Simulation summary

Q: What does PBE0-D3(BJ)//ωB97X-D3(BJ) give for the gas-phase dissociative electron attachment e⁻ + CMe2 → CMe + CH3⁻ (remark: not checked against measurements; a ground state's spin is unsure)?
A: The thermochemical threshold at 0 K is 3.57 eV.

Task: estimate the CCSD(T)//ωB97X-D3(BJ) result for the gas-phase dissociative electron attachment e⁻ + CH3CHF → CH3CF + H⁻ (parent molecule: 1-fluoroethyl radical) (remark: not checked against measurements).
Answer: thermochemical threshold at 0 K 2.99 eV

Q: What does PBE0-D3(BJ)//ωB97X-D3(BJ) give for the gas-phase dissociative ionization e⁻ + MoO2(OEt) → MoO(OEt) + O⁺ + 2 e⁻ (remark: not checked against measurements)?
A: The thermochemical threshold at 0 K is 19.97 eV.

Q: What does r²SCAN-D4//ωB97X-D3(BJ) give for the gas-phase dissociative ionization e⁻ + InF2Br → InF2⁺ + Br + 2 e⁻ (remark: not checked against measurements)?
A: The thermochemical threshold at 0 K is 12.19 eV.

Q: What does ωB97M-V//ωB97X-D3(BJ) give for the gas-phase dissociative electron attachment e⁻ + SiCl2(NHMe2) → SiCl(NHMe2)⁻ (as loosely held pieces) + Cl (remark: not checked against measurements)?
A: The thermochemical threshold at 0 K is 4.25 eV.

Q: What does B2GP-PLYP-D3(BJ)//ωB97X-D3(BJ) give for the gas-phase electron-impact dissociative ionization HfF2(NH3) + e⁻ → F⁺ + HfF(NH3) + 2e⁻ (remark: not checked against measurements; the spin-orbit correction may lower a closed shell slightly too much)?
A: The thermochemical threshold at 0 K is 24.08 eV.

Q: What does B2GP-PLYP-D3(BJ)//ωB97X-D3(BJ) give for the gas-phase dissociative electron attachment e⁻ + SiH2Et → SiH2⁻ + C2H5 (remark: not checked against measurements)?
A: The thermochemical threshold at 0 K is 1.59 eV.

Task: estimate the B2GP-PLYP-D3(BJ)//ωB97X-D3(BJ) result for the fragmentation of gaseous RuO2(OH)2 into RuO2(OH) and OH⁻ upon electron capture (remark: not checked against measurements).
Answer: thermochemical threshold at 0 K 1.20 eV

Task: estimate the r²SCAN-D4//ωB97X-D3(BJ) result for the gas-phase dissociative ionization e⁻ + AlMe2(NHtBu) → AlMe(NHtBu)⁺ + CH3 + 2 e⁻ (remark: not checked against measurements).
Answer: thermochemical threshold at 0 K 9.18 eV

Task: estimate the PBE0-D3(BJ)//ωB97X-D3(BJ) result for gas-phase negative ion formation via e⁻ + TaCl3Br → TaCl2Br + Cl⁻ (remark: not checked against measurements; a ground state's spin is unsure).
Answer: thermochemical threshold at 0 K 0.94 eV

Q: What does PBE0-D3(BJ)//ωB97X-D3(BJ) give for the gas-phase electron-impact dissociative ionization e + ICl2 → ICl⁺ + Cl + 2e (remark: not checked against measurements)?
A: The thermochemical threshold at 0 K is 10.99 eV.

Q: What does r²SCAN-D4//ωB97X-D3(BJ) give for the gas-phase dissociative electron attachment e⁻ + AsMe → As⁻ + CH3 (remark: not checked against measurements)?
A: The thermochemical threshold at 0 K is 1.47 eV.

Q: What does B2GP-PLYP-D3(BJ)//ωB97X-D3(BJ) give for the gas-phase dissociative electron attachment e⁻ + InH2(NHMe) → InH2⁻ + NHMe (remark: not checked against measurements)?
A: The thermochemical threshold at 0 K is 1.67 eV.

Task: estimate the ωB97M-V//ωB97X-D3(BJ) result for the gas-phase dissociative ionization e⁻ + AsCl2(SMe) → AsCl2 + SMe⁺ + 2 e⁻ (remark: not checked against measurements).
Answer: thermochemical threshold at 0 K 11.65 eV

Task: estimate the r²SCAN-D4//ωB97X-D3(BJ) result for the gas-phase dissociative electron attachment e⁻ + InMe2(OSiMe3) → InMe(OSiMe3)⁻ + CH3 (remark: not checked against measurements).
Answer: thermochemical threshold at 0 K 0.52 eV

Q: What does CCSD(T)//ωB97X-D3(BJ) give for the gas-phase dissociative ionization e⁻ + Si(tBu)Cl2 → SiCl2⁺ + tBu + 2 e⁻ (remark: not checked against measurements)?
A: The thermochemical threshold at 0 K is 11.35 eV.

Task: estimate the r²SCAN-D4//ωB97X-D3(BJ) result for SBr(g) + e⁻ → S⁻(g) + Br(g) (remark: not checked against measurements).
Answer: thermochemical threshold at 0 K 0.56 eV

Q: What does ωB97M-V//ωB97X-D3(BJ) give for the gas-phase dissociative ionization e⁻ + Zr(CF3)(OMe)3 → Zr(CF3)(OMe)2 + OCH3⁺ (rearranged) + 2 e⁻ (remark: not checked against measurements)?
A: The thermochemical threshold at 0 K is 12.05 eV.

Task: estimate the B2GP-PLYP-D3(BJ)//ωB97X-D3(BJ) result for the gas-phase ion-pair formation e⁻ + Rh(CO)(N2) → Rh(CO)⁻ + N2⁺ + e⁻ (remark: not checked against measurements).
Answer: thermochemical threshold at 0 K 14.88 eV

Q: What does PBE0-D3(BJ)//ωB97X-D3(BJ) give for dissociative electron attachment to gas-phase TiF4(CO) yielding TiF3(CO)⁻ + F (remark: not checked against measurements)?
A: The thermochemical threshold at 0 K is 3.28 eV.

Q: What does B2GP-PLYP-D3(BJ)//ωB97X-D3(BJ) give for the gas-phase dissociative ionization e⁻ + TaO(OMe)2 → Ta(OMe)2⁺ + O + 2 e⁻ (remark: not checked against measurements; a ground state's spin is unsure)?
A: The thermochemical threshold at 0 K is 14.35 eV.

Task: estimate the PBE0-D3(BJ)//ωB97X-D3(BJ) result for the gas-phase dissociative electron attachment e⁻ + AlMe → Al + CH3⁻ (remark: not checked against measurements).
Answer: thermochemical threshold at 0 K 3.01 eV

Task: estimate the r²SCAN-D4//ωB97X-D3(BJ) result for the gas-phase dissociative ionization e⁻ + Nb(O)Me3 → Nb(O)Me2⁺ + CH3 + 2 e⁻ (remark: not checked against measurements).
Answer: thermochemical threshold at 0 K 10.24 eV

Q: What does PBE0-D3(BJ)//ωB97X-D3(BJ) give for gas-phase negative ion formation via e⁻ + CF2I → CF2 + I⁻ (remark: not checked against measurements)?
A: The thermochemical threshold at 0 K is -1.87 eV.